Relaxed structures from a DFT study of these cases:
- Ag in place of one Sc atom in the top plane of the Sc-terminated ScSi(010) surface; axes c < a < b
- Ag in place of one Sc atom 2.6 Å below the Sc-terminated ScSi(010) surface; axes c < a < b
- Ag in place of one Sc atom 4.8 Å below the Sc-terminated ScSi(010) surface; axes c < a < b

They can include metastable forms, forms that only their symmetry keeps from distorting, and reference structures, such as a clean host or a free molecule. Many lattices were held, and may come from another functional. Learned potentials proposed many of the starting structures, and made any amorphous part.

A slab (1 Ag, 23 Sc and 24 Si atoms), relaxed in rev-vdW-DF2 with the first 16 atoms held:
48
Lattice="7.9506 0 0 -3.9753 7.3165 0 0 0 26.1" pbc="T T F"
Sc 1.988 2.744 5.5
Sc 5.963 2.744 5.5
Sc -1.988 6.402 5.5
Sc 1.988 6.402 5.5
Si 0 0.915 6.062
Si 3.975 0.915 6.062
Si 0 4.573 6.062
Si 3.975 4.573 6.062
Si 0 2.744 7.682
Si 3.975 2.744 7.682
Si 0 6.402 7.682
Si 3.975 6.402 7.682
Sc 1.988 0.915 8.244
Sc 5.963 0.915 8.244
Sc -1.988 4.573 8.244
Sc 1.988 4.573 8.244
Sc -0.001 2.745 10.431
Sc 3.974 2.745 10.431
Sc -0.002 6.401 10.431
Sc 3.974 6.401 10.431
Si 1.986 0.915 10.997
Si 5.962 0.915 11.002
Si -1.989 4.571 10.998
Si 1.986 4.575 10.998
Si 1.986 2.746 12.606
Si 5.961 2.746 12.611
Si -1.989 6.4 12.606
Si 1.986 6.4 12.611
Sc 0.001 0.915 13.183
Sc 3.972 0.915 13.182
Sc -0.002 4.573 13.183
Sc 3.974 4.573 13.183
Sc 1.986 2.747 15.365
Sc 5.961 2.743 15.372
Sc -1.989 6.401 15.364
Sc 1.986 6.405 15.372
Si -0.023 0.916 15.911
Si 3.995 0.915 15.91
Si -0.001 4.575 15.925
Si 3.974 4.575 15.925
Si -0.011 2.757 17.587
Si 3.984 2.757 17.586
Si 0.01 6.39 17.588
Si 3.963 6.39 17.588
Ag 1.986 0.91 17.857
Sc 5.962 0.916 18.017
Sc -1.989 4.593 18.033
Sc 1.987 4.554 18.033

A slab (1 Ag, 23 Sc and 24 Si atoms), relaxed in rev-vdW-DF2 with the first 16 atoms held:
48
Lattice="7.9506 0 0 -3.9753 7.3165 0 0 0 26.1" pbc="T T F"
Sc 1.988 2.744 5.5
Sc 5.963 2.744 5.5
Sc -1.988 6.402 5.5
Sc 1.988 6.402 5.5
Si 0 0.915 6.062
Si 3.975 0.915 6.062
Si 0 4.573 6.062
Si 3.975 4.573 6.062
Si 0 2.744 7.682
Si 3.975 2.744 7.682
Si 0 6.402 7.682
Si 3.975 6.402 7.682
Sc 1.988 0.915 8.244
Sc 5.963 0.915 8.244
Sc -1.988 4.573 8.244
Sc 1.988 4.573 8.244
Sc -0.006 2.743 10.43
Sc 3.978 2.743 10.43
Sc -0.002 6.401 10.437
Sc 3.974 6.401 10.437
Si 1.986 0.894 10.986
Si 5.961 0.918 11.002
Si -1.99 4.568 11.002
Si 1.986 4.591 10.985
Si 1.985 2.743 12.508
Si 5.961 2.743 12.615
Si -1.99 6.403 12.623
Si 1.985 6.398 12.623
Sc 0.001 0.917 13.189
Sc 3.969 0.917 13.189
Sc 0.001 4.568 13.188
Sc 3.97 4.568 13.188
Ag 1.986 2.744 15.05
Sc 5.958 2.739 15.362
Sc -1.992 6.385 15.374
Sc 1.983 6.41 15.373
Si 0.003 0.928 15.953
Si 3.962 0.928 15.952
Si 0.002 4.549 15.952
Si 3.963 4.55 15.953
Si -0.005 6.396 17.62
Si 3.97 6.396 17.621
Si -0.026 2.738 17.656
Si 3.991 2.738 17.658
Sc 1.983 0.953 17.914
Sc 1.983 4.523 17.914
Sc 5.957 0.912 18.035
Sc -1.993 4.564 18.035

A slab (1 Ag, 23 Sc and 24 Si atoms), relaxed in rev-vdW-DF2 with the first 16 atoms held:
48
Lattice="7.9506 0 0 -3.9753 7.3165 0 0 0 26.1" pbc="T T F"
Sc 1.988 2.744 5.5
Sc 5.963 2.744 5.5
Sc -1.988 6.402 5.5
Sc 1.988 6.402 5.5
Si 0 0.915 6.062
Si 3.975 0.915 6.062
Si 0 4.573 6.062
Si 3.975 4.573 6.062
Si 0 2.744 7.682
Si 3.975 2.744 7.682
Si 0 6.402 7.682
Si 3.975 6.402 7.682
Sc 1.988 0.915 8.244
Sc 5.963 0.915 8.244
Sc -1.988 4.573 8.244
Sc 1.988 4.573 8.244
Sc 3.973 2.755 10.424
Sc 3.973 6.39 10.423
Sc -0.002 2.774 10.456
Sc -0.002 6.371 10.456
Si 1.985 0.914 10.992
Si 5.961 0.914 10.992
Si -2.006 4.573 10.957
Si 2.001 4.572 10.957
Si 1.973 2.754 12.583
Si 5.972 2.753 12.582
Si -1.979 6.392 12.582
Si 1.973 6.391 12.582
Sc -0.003 0.899 13.172
Sc 3.972 0.929 13.172
Sc 3.972 4.572 13.18
Ag -0.005 4.576 13.423
Sc 1.974 2.745 15.35
Sc 5.968 2.745 15.35
Sc -1.983 6.399 15.351
Sc 1.974 6.399 15.35
Si -0.005 0.918 15.904
Si 3.971 0.909 15.905
Si 3.971 4.572 15.911
Si -0.005 4.572 16.003
Si -0.005 2.729 17.609
Si 3.971 2.741 17.588
Si -0.005 6.413 17.61
Si 3.971 6.402 17.588
Sc 1.983 0.914 17.978
Sc 5.958 0.913 17.978
Sc -1.997 4.572 17.978
Sc 1.988 4.572 17.978
